Compound, Case, Functional, Remark, Ionization potential [eV]
InS, nanosheet, optB88-vdW, -, 6.5
AuBr, nanosheet, vdW-DF, -, 6.3
CdO, nanosheet, rSCAN, doubtful, 4.2
LiSbSe2, "nanosheet, biaxially strained in plane by +1%", HSE06+D3(BJ), "doubtful: the step to a band edge, which was taken from another method's bands, may not hold here", 4.8
SnSSe, "sheet, +2.4% biaxial strain in its plane", PBE+D3(BJ), doubtful, 6.2
SrBi2O4, nanosheet, PBE+D3, -, 4.7
ordered Mo0.25W0.75S0.5Se1.5, "nanosheet, biaxially strained in plane by +2%", DFT-PBE, doubtful, 5.5
PbHgSe2, "nanosheet, biaxially strained in plane by -0.75%", DFT-r2SCAN, doubtful, 6.0
BiAs3Se3Te3, sheet, rSCAN, doubtful, 5.4
WMoS4, "sheet, +3% uniaxial strain in its plane, at right angles to a shortest lattice vector", TPSS, -, 5.8
ScGe2SbSe5, sheet, DFT-PBE, doubtful, 4.9
Ge2MoCrTe6, nanosheet, DFT-r2SCAN, -, 5.3